Cs2KHoCl6 (Fm-3m): calculated and measured properties

Lattice constant a: measured: 11.116 Å (elpasolite (cubic K2NaAlF6 type), powder X-ray diffraction) | calculated: GGA-PBEsol 11.06 Å